Crystal & Symmetry & System & Method & Result \\
\hline
Ba$_2$Al & C2/m & - & DFT-PBEsol & atomic volume 45.4 Å³/atom \\
CaPb$_2$Te$_3$ & - & (010)-oriented film, approximately 10 Å thick, with Sr on the outermost Ca sites & WC & electron affinity (EA) 3.34 eV \\
LaAuAl(100) surface & Imm2 & slab thickness = 9.2 Å & HSE12s & computed electronic band gap 0.00 eV \\
ordered Cs$_{0.5}$Rb$_{0.5}$NaZnS$_2$ & C2 & - & SOGGA & atomic volume 25.2 Å³/atom \\
CoCu$_2$(11$\bar{2}$0) surface & P$\bar{6}$m2 & slab thickness = 4.9 Å & EAM (force field) & surface formation energy 1.88 J/m^2 \\
CaInBr3 & - & (010) film, about 14 Å thick, with Ag for the outermost In & DFT-PBEsol & electron affinity (EA) 3.23 eV \\
NaBi$_2$TaO$_6$ & R3 & V$_{Ta}$ (q = 0), 40 atoms per supercell & RS-DDH & computed widest gap in the density of states around E$_F$ 2.095 eV; computed electronic gap between occupied and empty levels 0.000 eV; total spin moment per cell 1 μ_B; max. atomic spin moment m$_s$ 0.057 μ_B \\
RbLiHgF$_6$(11$\bar{2}$0) surface & P312 & slab thickness = 10.8 Å & DFT-HSE06 & IP 8.79 eV \\
CoNiGe(110) surface & Pmc2$_1$ & slab thickness = 10.0 Å & DFT-PBEsol & work function Φ 4.77 eV \\
Ti$_5$MnIr$_6$ & Immm & Zr$_{Ti}$ (next to 8 Ir), 1 out of 10 & DFT-HSE06 & density of states within about 0.4 eV of the Fermi energy 0.348 states/eV per atom; spin polarisation near the Fermi level 0.41 %; total spin moment per cell 6.882 μ_B; max. atomic spin moment m$_s$ 4.152 μ_B \\
wolframite-type MgMoO$_4$ & - & Si$_{Mg}$, 1 out of 4 & DFT-r2SCAN & total spin moment per cell 2 μ_B \\
Ga4AlP3Sb2 & Cm & In substituting for Ga (site 2 of 4), 1 in 12 & r2SCAN+rVV10 & computed widest gap in the density of states around E$_F$ 0.721 eV; computed electronic gap between occupied and empty levels 0.721 eV \\